We ran WC on Heusler Co$_{2}$MnGa (Fm$\bar{3}$m, no. 225) ([110] axis strained uniaxially by -2.4%) and found that its density of states within about 0.2 eV of the Fermi energy is 0.531 states/eV per atom, its average v$_{F}$ is 1.906 10⁵ m/s, its spin polarisation near the Fermi level is 79.13 %, its maximum spin magnetic moment on a single atom is 2.542 μB, its magnetocrystalline anisotropy energy (MAE, easy axis positive) is -0.012 meV/atom and its MAE per unit volume (positive for easy-axis anisotropy) is -0.171 MJ/m³. In the lab, unstrained Co2MnGa (L21, Fm-3m) shows an ordered moment of 3 μB (for Mn).
When Nb$_{5}$Ni$_{2}$ (I4/mmm, no. 139) is calculated with PBEsol (remark: without LO-TO splitting), the top zone-centre optical mode is 250 cm-1.
When Mg$_{2}$BeZn$_{2}$Te$_{5}$ (I$\bar{4}$m2, no. 119) is calculated with PBEsol, the computed band gap is 1.81 eV.
When CdHgSTe (P3m1, no. 156) ((11$\bar{2}$0)-plane biaxial strain: +1.5%, cell clamped out of plane) is calculated with PET-MAD-S 1.6 (machine-learned potential), the min. optical phonon freq. at Γ (imag. as negative) is 29.53 cm-1.
When Hf3Pt (Cmcm) is calculated with optB86b-vdW (remark: doubtful: it includes the strain energy of another functional's geometry), the formation energy is -0.55 eV atom⁻¹.
When ScPt$_{2}$Ga$_{7}$ (I4/mmm, no. 139) (biaxially strained by +2.4% in the (110) plane) is calculated with SevenNet-0 (machine-learned potential), the elastic strain energy is 2.546 meV/atom and the average in-plane stress (tensile positive) is 0.963 GPa.
When FrKNaBi (P-3m1) (on the lattice of FrKNaSb) is calculated with HSE06, the bulk modulus K is 11 GPa.
We ran LDA on MgPb$_{2}$S$_{2}$Se (I4mm, no. 107) and found that its electron band mass is 0.26 m_0.